Within r2SCAN, WTbO$_{4}$Br in P-1, no. 2 is found to have an average volume per atom of 18.0 Å³/atom.
$\mathrm{O_{i}}$ in ZnCdTe$_{2}$ in P-4m2, no. 115 was studied in r2SCAN+rVV10, where its binding energy of a single interstitial O atom equals 0.44 eV, its lattice volume expansion due to a single oxygen interstitial equals 12.0 Å3 and its M$_{tot}$(host cell + one O atom) − M$_{tot}$(host cell) equals 0.00 Bohr magnetons.